{"formula": "Zn2AuNi3", "sg": "P4/mmm", "xc": "PET-OMat-S (machine-learned potential)", "stiffness matrix element C44 [GPa]": 98.38, "Poisson's ratio from the Hill-averaged bulk and shear moduli": 0.399, "speed of sound (longitudinal, polycrystalline) [km/s]": 4.247, "isotropic aggregate VS [km/s]": 1.745, "Debye temperature from elastic constants [K]": 251.5}
{"formula": "L12 Pt3Ti", "case": "In_Pt, 8.33% In substitution", "xc": "r2SCAN+D3(BJ)", "mean density of states in a window of roughly ±0.4 eV centred on EF [states/eV per atom]": 0.968}
{"formula": "BiSbTe", "sg": "Pnma", "case": "Si_Sb, 1/8 substitution", "xc": "r2SCAN", "a-axis length [Å]": 8.543, "lattice parameter b [Å]": 4.251, "c [Å]": 11.18, "mean dopant–neighbour distance over the 3 closest atoms [Å]": 2.682, "relative variation of the volume per atom [%]": -2.459}
{"formula": "Pt5Ag4", "sg": "I4/mmm", "xc": "PBEsol", "incompressibility [GPa]": 198}
{"formula": "sodium metagallate (110)", "sg": "I-42d", "case": "3.7 Å thick film", "xc": "LDA", "E_surf [J m⁻²]": 0.95}
{"formula": "rock-salt AgCl", "sg": "Fm-3m", "case": "(001) surface, 8.2 Å film", "xc": "r2SCAN", "E_surf [J m⁻²]": 0.23}
{"formula": "ordered PbS0.2Se0.8 (100)", "sg": "I4/m", "case": "9.6 Å thick film", "xc": "r2SCAN", "mean nearest-neighbour distance [Å]": 2.829, "film thickness t from the outermost nuclear positions [Å]": 8.559, "min. internuclear distance [Å]": 2.795}
{"formula": "Ag3PdSc3O8", "sg": "C2/m", "case": "Cd_Ag (site 2 of 2), 1/6 substitution", "xc": "PBEsol", "remark": "doubtful: the cells may differ in a second way, such as a distortion that only some of them made, so their differences needn't come from the stated change", "ΔE_sub [eV]": -0.49}